Calculated properties

| Crystal | Space group | Method | Result |
|---|---|---|---|
| Ba2YCr3O7 | Pmmm | r²SCAN+U | elastic constant C11 288 GPa; elastic constant C12 105 GPa; elastic constant C13 62.7 GPa; elastic constant C22 315 GPa; elastic constant C23 62.4 GPa; elastic constant C33 233 GPa |
| Ba4Rh | Cmmm | r²SCAN+rVV10 | elastic constant C11 15.0 GPa; elastic constant C12 9.1 GPa; elastic constant C13 4.2 GPa; elastic constant C22 12.2 GPa; elastic constant C23 10.3 GPa; elastic constant C33 25.3 GPa |
| Zr3NiIr2Ga3 | P-62m | r2SCAN meta-GGA | elastic constant C11 273 GPa; elastic constant C12 105 GPa; elastic constant C13 149 GPa; elastic constant C33 182 GPa; elastic constant C44 103 GPa |
| BaMn6O12 | C2/m | r²SCAN+U | elastic constant C44 58.0 GPa; elastic constant C55 24.2 GPa; elastic constant C66 55.0 GPa; elastic constant C15 36.5 GPa; elastic constant C25 10.6 GPa; elastic constant C35 -6.9 GPa |
| CaCr4(PO4)4 | P1 | r²SCAN+U | elastic constant C45 -0.4 GPa; elastic constant C46 -8.6 GPa; elastic constant C56 7.1 GPa |
| Ta2NbRu | P4/mmm | r2SCAN meta-GGA | elastic constant C11 361 GPa; elastic constant C12 192 GPa; elastic constant C13 156 GPa; elastic constant C33 354 GPa; elastic constant C44 101 GPa; elastic constant C66 91.3 GPa |
| C8H14N4O4S2Zn | C2/c | r²SCAN+rVV10 | elastic constant C11 24.2 GPa; elastic constant C12 16.8 GPa; elastic constant C13 13.4 GPa; elastic constant C22 26.2 GPa; elastic constant C23 15.3 GPa; elastic constant C33 25.6 GPa |
| Ti3PdAl4 | P4/mmm | r2SCAN meta-GGA | elastic constant C11 221 GPa; elastic constant C12 65.9 GPa; elastic constant C13 107 GPa; elastic constant C33 169 GPa; elastic constant C44 119 GPa; elastic constant C66 51.8 GPa |
| TeSe2 | C2 | r²SCAN+rVV10 | elastic constant C46 -11.9 GPa |
| TeSe | I4/m | r²SCAN+rVV10 | elastic constant C16 -4.0 GPa |
| VRhIrPt | Pmmm | r2SCAN meta-GGA | elastic constant C11 460 GPa; elastic constant C12 216 GPa; elastic constant C13 199 GPa; elastic constant C22 451 GPa; elastic constant C23 192 GPa; elastic constant C33 477 GPa |
| Au2SiTe3 | Cc | r²SCAN+rVV10 | elastic constant C11 45.5 GPa; elastic constant C12 15.2 GPa; elastic constant C13 13.0 GPa; elastic constant C22 66.8 GPa; elastic constant C23 33.3 GPa; elastic constant C33 57.9 GPa |